Calculated properties

- Mg5Zn3O8 (Pm), neutral O vacancy (site 6 of 8), 32-atom cell: HSE06 computed width of the largest electronic gap close to E_F 2.927 eV, computed energy gap between occupied and unoccupied states 2.927 eV
- ilmenite-type LiNbO3 (R-3), K substituting for Nb, 1 in 8: r2SCAN total spin moment m_s of the cell 2 μ_B, maximum spin magnetic moment on a single atom 0.421 μ_B
- La2ZnVO6 (R-3), Cu substituting for Zn, 1 in 4: PBEsol density of states N(E) averaged over approximately E_F ± 0.4 eV 0.368 states/eV per atom, near-E_F spin polarization 85.76 %, total spin moment m_s of the cell 3 μ_B, maximum spin magnetic moment on a single atom 0.697 μ_B
- MgTaPd6 (P4/mmm), In substituting for Mg, 1 in 4: WC density of states N(E) averaged over approximately E_F ± 0.4 eV 0.463 states/eV per atom